r²SCAN gives a Ga atom (bonded to 5 O at 1.90 to 2.17 Å) in underdense amorphous InGaZnO₄ of density 4.75 g/cm³ (pristine structure from quench run 5) (remark: such values missed their lab check; a learned potential made the glass) a C_Q (e²qQ/h) of ⁷¹Ga of -15.5 MHz and a η (EFG) of 0.22.